First-principles data

Compound & Symmetry & Method & Remark & Result \\
\hline
V2CrIr9 & #123 & r²SCAN & - & density of states within about 0.4 eV of the Fermi level 0.656 states/eV per atom; spin polarisation near the Fermi level 31.38 %; shear modulus (Hill average) 225.9 GPa; Young's modulus (Hill average) 552.6 GPa; elastic constant C11 555.2 GPa; elastic constant C12 221.4 GPa \\
ordered HgSe0.75Te0.25 & #160 & PET-MAD-S 1.6 (machine-learned potential) & without LO-TO splitting & top optical phonon 173 cm-1 \\